Q: What does GGA-PBEsol give for a 2D slab of SnSSe (-1.2% uniaxial strain along a shortest lattice vector) (remark: doubtful)?
A: The ionization potential (IP) is 6.18 eV.

Task: estimate the TPSS result for a sheet of ZrPtS2Se2 (+3% uniaxial strain in its plane, at right angles to a shortest lattice vector, other dimensions held) (remark: doubtful).
Answer: ionization potential (IP) 5.51 eV

Task: estimate the GGA-PBE result for a 2D slab of Bi₂SeTe₂.
Answer: ionization potential (IP) 5.46 eV

Task: estimate the PBE+SOC result for a 2D slab of WMo₃SSe₇ (+1% biaxial strain in its plane) (remark: doubtful).
Answer: ionization potential (IP) 5.35 eV

Task: estimate the GGA-PBE result for a 2D slab of hafnium disulphide (+1% uniaxial strain along a shortest lattice vector).
Answer: ionization potential (IP) 6.42 eV

Task: estimate the DFT-LDA result for a 2D slab of ordered WSe₀.₅Te₁.₅ (remark: doubtful).
Answer: ionization potential (IP) 4.91 eV

Task: estimate the rVV10 result for a sheet of HfZrSe4 (+3% uniaxial strain along a shortest lattice vector).
Answer: ionization potential (IP) 5.48 eV

Task: estimate the GGA-PBEsol result for a 2D slab of BiInBr₆ (+2.4% biaxial strain in its plane).
Answer: ionization potential (IP) 7.17 eV